Compound  Space group  Case  Functional  Result
MoWGe₂Si₂  -  (100)-oriented film, about 8 Å thick (on the ordered crystal's own axes), with Hf for the outermost Ge  LDA  mean density of states in a window of roughly ±0.2 eV centred on E_F 0.649 states/eV per atom
Co3Pd4  C2/m  -  PBEsol  mean density of states in a window of roughly ±0.2 eV centred on E_F 0.983 states/eV per atom; DOS spin polarization near E_F -73.77 %; maximum atom-resolved spin moment 1.905 Bohr magnetons